Calculated properties

r2SCAN predicts that an In atom (bonded to 4 O; 3.39 Å from the defect) at an O vacancy (charge 0; the missing O was bonded to 1 In, 1 Ga and 1 Zn; nearest metals Zn at 2.2 Å, In at 2.2 Å, Ga at 2.6 Å, Zn at 3.2 Å and Zn at 3.3 Å) in a-InGaZnO4 at a low density of 5.53 g/cm³ (remark: not checked against measurements; a learned potential made the glass; it may ionize in a larger cell; with the core hole its sign may differ) has an initial-state indium 1s core-electron binding energy minus its mean value in the film without defects of 0.10 eV and an In 1s binding energy shift without final-state effects, relative to the same atom in the absence of the defect of -0.15 eV.